{"compound": "magnesia", "system": "Li–Li defect pair (Li_Mg–Li_Mg), charge 0, spin 1, about D2h symmetry, nucleus: Mg with 6 O at 2.07 to 2.12 Å, 2.12 Å from the atom with the most spin, mean of 4 alike", "method": "DD-PBE0 on HSE06 geometries", "remark": "HSE06, which gave the structure, may spread the hole too far; the isotropic part lacks core polarization", "isotropic ²⁵Mg hyperfine coupling a [MHz]": 1.15, "axial ²⁵Mg hyperfine coupling b (A∥ = a + 2b) [MHz]": -0.12}